crystal & system & functional & remark & result \\
\hline
hydroxylated monoclinic HfO$_{2}$(001) surface (7.6 bridging OH/nm²) & C atom (in C9H24HfN3; bonded to 2 H, N and C; one of 3 alike) of the adsorbed product of the step O-H* + Hf(NEtMe)4 → O-Hf(NEtMe)3* + HNEtMe, adsorbed at a surface density of 0.95 × 10¹⁴ per cm² & r2SCAN+rVV10 & the product may have lower forms & shortest bond length C-H 1.09 Å; longest bond length C-H 1.10 Å; bond length C-N 1.46 Å; bond length C-C 1.53 Å; height above the adsorbate-free surface's top heavy atom 3.7 Å \\
clean Ru(0001) & C atom (in C4H9S; bonded to 2 H and 2 C; one of 2 alike) of reacted BuSH (split into C4H9S (on Ru) and H (on Ru)), adsorbed at a surface density of 0.99 × 10¹⁴ per cm² & r2SCAN+rVV10 & other products may be lower & shortest bond length C-H 1.10 Å; longest bond length C-H 1.11 Å; bond length C-C 1.52 Å; height above the adsorbate-free surface's top heavy atom 3.3 Å \\
pristine NiAl(110) & C atom (bonded to 3 H and N; one of 4 alike) of intact adsorbed SiMe2(NMe2)2, adsorbed at a surface density of 1.08 × 10¹⁴ per cm² & r2SCAN+rVV10 & - & shortest bond length C-H 1.09 Å; longest bond length C-H 1.10 Å; bond length C-N 1.48 Å; height above the adsorbate-free surface's top heavy atom 3.0 Å \\
α-cristobalite SiO$_{2}$(101) with 4.9 Q³ silanols/nm² & C atom (in C2H5Al; bonded to 3 H and Al) of the adsorbed product of the step O-AlMe2* + H → O-AlMe(CH2)* + H2 (earlier: AlMe3 monomer binds at O-H and loses Me as CH4), adsorbed at a surface density of 0.61 × 10¹⁴ per cm² & r2SCAN+rVV10 & the product may have lower forms & shortest bond length C-H 1.09 Å; longest bond length C-H 1.10 Å; bond length C-Al 1.96 Å; height above the adsorbate-free surface's top heavy atom 1.9 Å \\
gaseous diethylamine (HNEt2) & C atom (bonded to 2 H, N and C; one of 2 alike), isolated molecule & r2SCAN+rVV10 & - & shortest bond length C-H 1.09 Å; longest bond length C-H 1.11 Å; bond length C-N 1.45 Å; bond length C-C 1.52 Å \\
p(2×2)-O/Ir(111) (0.25 ML, fcc hollow) & C atom (in C6H19N3Si; bonded to 3 H and N; one of 6 alike) of reacted SiH(NMe2)3 (rearranged), adsorbed at a surface density of 0.98 × 10¹⁴ per cm² & r2SCAN+rVV10 & other products may be lower & shortest bond length C-H 1.09 Å; longest bond length C-H 1.10 Å; bond length C-N 1.48 Å; height above the adsorbate-free surface's top heavy atom 1.7 Å \\
clean W(110) & C atom (bonded to 3 H and Si; one of 2 alike) of intact adsorbed SiMe2(NMe2)2, adsorbed at a surface density of 0.88 × 10¹⁴ per cm² & r2SCAN+rVV10 & at best metastable, as a reacted form is lower & shortest bond length C-H 1.09 Å; longest bond length C-H 1.10 Å; bond length C-Si 1.86 Å; height above the adsorbate-free surface's top heavy atom 3.3 Å \\
amorphous InGaZnO$_{4}$ with 6.9 OH groups/nm² & C atom (bonded to 3 H and N; one of 2 alike) of intact adsorbed SiH3(NMe2), adsorbed at a surface density of 0.86 × 10¹⁴ per cm² & r2SCAN+rVV10 & one small patch, and a learned potential made the glass; the surface is metastable, as it has a lower form; partly dissociated, with a bond stretched by over 18% & shortest bond length C-H 1.09 Å; longest bond length C-H 1.10 Å; bond length C-N 1.47 Å; height above the adsorbate-free surface's top heavy atom 1.6 Å \\
bare Rh(111) & C atom (in CH3; bonded to 3 H, and to 3 Rh of the surface) of reacted GaMe3 (split into CH3Ga (on Rh) and 2 × CH3 (on Rh)), coverage 1.01 per nm² & r2SCAN+rVV10 & other products may be lower & shortest bond length C-H 1.11 Å; longest bond length C-H 1.12 Å; shortest bond length C-Rh (to the surface) 2.22 Å; longest bond length C-Rh (to the surface) 2.27 Å; height above the adsorbate-free surface's top heavy atom 1.7 Å \\
clean (0001) face of Al$_{2}$O$_{3}$ in the alpha phase & C atom (in C2H5Al; bonded to 2 H, C and Al) of reacted AlEt3 (split into C2H5Al (on O) and 2 × C2H5 (on Al)), adsorbed at a surface density of 0.73 × 10¹⁴ per cm² & r2SCAN+rVV10 & other products may be lower & shortest bond length C-H 1.09 Å; longest bond length C-H 1.10 Å; bond length C-C 1.54 Å; bond length C-Al 1.94 Å; height above the adsorbate-free surface's top heavy atom 2.8 Å \\
bare Pt(111) & C atom (in C3H9Si; bonded to 3 H and Si; one of 3 alike) of reacted SiMe3Cl (split into C3H9Si (on Pt) and Cl (on Pt)), coverage 0.94 per nm² & r2SCAN+rVV10 & other products may be lower & shortest bond length C-H 1.09 Å; longest bond length C-H 1.10 Å; bond length C-Si 1.87 Å; height above the adsorbate-free surface's top heavy atom 3.2 Å \\
clean Mo(110) & C atom (in C2H6N; bonded to 3 H and N; one of 2 alike) of the adsorbed product of the step Ta(NMe2)5 → Ta(NMe2)4* + NMe2*, adsorbed at a surface density of 0.89 × 10¹⁴ per cm² & r2SCAN+rVV10 & the product may have lower forms & shortest bond length C-H 1.09 Å; longest bond length C-H 1.10 Å; bond length C-N 1.46 Å; height above the adsorbate-free surface's top heavy atom 2.8 Å \\
fluorine-passivated Si(100)-2×1 surface with a single F on every dimer atom & C atom (in C2H5; bonded to 2 H and C, and to Si of the surface) of reacted GaEt3 (split into C4H10FGa (with F from the slab, with no bond to the surface) and C2H5 (on Si)), adsorbed at a surface density of 0.85 × 10¹⁴ per cm² & r2SCAN+rVV10 & other products may be lower & shortest bond length C-H 1.09 Å; longest bond length C-H 1.10 Å; bond length C-C 1.53 Å; bond length C-Si (to the surface) 1.89 Å; height above the adsorbate-free surface's top heavy atom 0.3 Å \\
bare C54-TiSi2(001) & C atom (in C2H6NSn; bonded to 3 H and N) of reacted Sn(NMe2)4 (split into C2H6NSn (on Si and Ti), 2 × C2H6N (on Ti) and C2H6N (on Si)), coverage 0.64 per nm² & r2SCAN+rVV10 & the thin slab distorts; the surface is metastable, as it has a lower form; other products may be lower & shortest bond length C-H 1.09 Å; longest bond length C-H 1.10 Å; bond length C-N 1.45 Å; height above the adsorbate-free surface's top heavy atom 4.6 Å \\
bare (010) surface of NiSi (space group Pnma, b < a and b < c) & C atom (bonded to 3 H and N; one of 4 alike) of intact adsorbed SiH2(NMe2)2, adsorbed at a surface density of 0.89 × 10¹⁴ per cm² & r2SCAN+rVV10 & the thin slab distorts; the surface is metastable, as it has a lower form & shortest bond length C-H 1.09 Å; longest bond length C-H 1.10 Å; bond length C-N 1.45 Å; height above the adsorbate-free surface's top heavy atom 4.2 Å \\
hydroxylated monoclinic ZrO$_{2}$($\bar{1}$11) surface (4.5 bridging OH/nm²) & C atom (in C3H5O2; bonded to 2 H and 2 C) of reacted EtCOOH (split into C3H5O2 (on Zr) and H (on O)), adsorbed at a surface density of 0.75 × 10¹⁴ per cm² & r2SCAN+rVV10 & other products may be lower & shortest bond length C-H 1.09 Å; longest bond length C-H 1.10 Å; shortest bond length C-C 1.51 Å; longest bond length C-C 1.52 Å; height above the adsorbate-free surface's top heavy atom 2.1 Å \\